Computed values

BaPbZr2O6 (space group Pmm2) by PBE+U (remark: doubtful) => directionally averaged hole effective mass (harmonic mean) 1.642 m_0
OsMnO4 (space group Cmmm) by DFT (PBEsol) => magnetization M 0.34 μ_B/atom
NiCr2Se4 (space group Fd-3m) by DFT (PBE) (remark: doubtful) => magnetization M 0.63 μ_B/atom
Al1 Ga4 In1 Sb6 (space group Cm, #8), biaxial ε_∥ = -1.5%, (001) plane by PET-OMat-S (machine-learned potential) => E(ε) − E(0) 3.515 meV per atom, average in-plane normal stress (+ tensile, − compressive) -1.247 GPa
Ga1 Ge2 In1 Te5 (space group P3m1, #156), biaxial ε_∥ = +1.5%, (0001) plane by rev-vdW-DF2 (remark: doubtful) => electronic density of states near the Fermi level (within about 0.2 eV) 0.329 states/eV per atom
Al1 Au1 N2 (space group R3m, #160) by PET-MAD-S 1.6 (machine-learned potential) => compression modulus 161 GPa
Co2 Fe1 Ni1 (space group P4mm, #99) by PET-OMat-S (machine-learned potential) => C44 112.2 GPa, Hill-averaged Poisson ratio 0.291, longitudinal wave speed c_L in a polycrystal 5.576 km s⁻¹, polycrystalline shear wave velocity 3.029 km s⁻¹, θ_D from the mean sound velocity 452.0 K
Co1 Ti1 (space group Pm-3m, #221), biaxial ε_∥ = -1.5%, (001) plane by DFT-LDA (remark: not the ground state; doubtful) => magnetization M 0.00 μ_B/atom
Bi2 Pb2 Se5 (space group P-3m1, #164) by DFT-LDA (remark: without LO-TO splitting) => ω_max(Γ) 177 1/cm
C1 N4 Nb4 Ti1 (space group R3m, #160), under 5 GPa by DFT-LDA => calculated energy band gap 0.00 eV
AlB7P8 (space group P-6m2) by PBE+D3(BJ) => atomic volume 16.1 Å³ per atom
Bi1 O6 Pb1 Sb1 (space group P312, #149) by DFT (PBE) => θ_D from the mean sound velocity 292.4 K